Simulation summary

Crystal, Symmetry, Theory, Intrinsic Seebeck coefficient along the a axis at 900 K [μV K⁻¹], "S_c (undoped, 900 K) [μV K⁻¹]"
Ca4OPSb, I4mm, r2SCAN + spin-orbit coupling, -222, -333